First-principles data

## tetragonal Ge$_{2}$MnO$_{6}$ (P4$_{2}$/mnm), temperature: 300, grain: 20
r2SCAN results
remark: without scattering by spins
maximum directional lattice thermal conductivity at 300 K from the Boltzmann transport equation with r2SCAN: 44.58 W/(m·K)
mean κ$_{lat}$ at 300 K with no phonon–isotope scattering (r2SCAN phonon BTE): 38.20 W/(m·K)
lattice thermal conductivity κ$_{a}$ at 300 K from r2SCAN BTE calculations: 32.53 W/(m·K)
b-axis lattice thermal conductivity at 300 K from the Boltzmann transport equation with r2SCAN: 32.53 W/(m·K)
c-axis lattice thermal conductivity at 300 K from the Boltzmann transport equation with r2SCAN: 44.58 W/(m·K)

## orthorhombic O$_{3}$PtSr (Cmcm), temperature: 300
r2SCAN results
maximum directional lattice thermal conductivity at 300 K from the Boltzmann transport equation with r2SCAN: 49.73 W/(m·K)
mean κ$_{lat}$ at 300 K with no phonon–isotope scattering (r2SCAN phonon BTE): 28.91 W/(m·K)
relative weight of four-phonon processes in the scattering of heat-conducting phonons at 300 K (r2SCAN Boltzmann transport): 4.8 %
phonon mean free path at 50% cumulative lattice thermal conductivity at 300 K (BTE, r2SCAN): 56.4 nm
lattice thermal conductivity κ$_{a}$ at 300 K from r2SCAN BTE calculations: 49.73 W/(m·K)
b-axis lattice thermal conductivity at 300 K from the Boltzmann transport equation with r2SCAN: 13.44 W/(m·K)